EuCuGa3 (I4mm), (100) surface, 8.4 Å film
functional: DFT (PBEsol)
remark: not the ground state
largest spin moment on one atom: 6.831 μB

RhNiCu2 (C2/m)
functional: hybrid DFT (HSE06)
density of states within about 0.2 eV of the Fermi level: 0.586 states/eV per atom
mean Fermi velocity: 4.679 10⁵ m/s

Ca3Pd2 (P4/mbm), (1 0 0) surface plane, 15.4 Å thick film
functional: DFT (r2SCAN)
surface energy: 0.8 J/m²

ScAgS2 (P3m1)
functional: DFT (r2SCAN)
elastic constant C44: 10.31 GPa
Poisson's ratio (Hill average): 0.373
longitudinal speed of sound in a polycrystal: 4.855 km/s
transverse speed of sound in a polycrystal: 2.187 km/s
elastic Debye temperature: 266.6 K

PdPt3Ge2 (Pmc2_1), (1 1 0) surface plane, 9.9 Å thick film
functional: DFT (PBEsol)
density of states within about 0.2 eV of the Fermi level: 0.368 states/eV per atom

Fe3Co2 (I4/mmm), neutral Fe-on-Co antisite, 25-atom simulation cell, Fe-rich chemical potentials
functional: DFT (r2SCAN)
formation energy: -0.2 eV

ordered Hg0.5Zn0.5Se0.5Te0.5 (P-4m2), Au atom occupying a Zn lattice site (next to 4 Se), sublattice concentration 1/8
functional: DFT (PBEsol)
remark: doubtful
net spin moment of the cell: 0.276 μB
largest spin moment on one atom: 0.053 μB

La3Y3ScSe8 (R-3m), neutral Sc-on-La antisite, 30 atoms/cell
functional: hybrid DFT (HSE06)
density of states within about 0.4 eV of the Fermi level: 0.423 states/eV per atom

EuZn2Sn2 (P4/nmm), (100) surface, 9.1 Å film
functional: DFT (PBEsol)
density of states within about 0.2 eV of the Fermi level: 0.845 states/eV per atom
spin polarisation near the Fermi level: 68.23 %
largest spin moment on one atom: 6.892 μB

Ba2Pt3Ga (Pmm2)
functional: DFT (r2SCAN)
density of states within about 0.4 eV of the Fermi level: 0.480 states/eV per atom

ordered PtS0.25SeTe0.75 (P1)
functional: rVV10
lattice constant a: 3.913 Å
lattice constant b: 6.743 Å
lattice constant c: 11.40 Å

Tl3SeF (P2_1/m)
functional: DFT (PBEsol)
formation energy: -0.8 eV per atom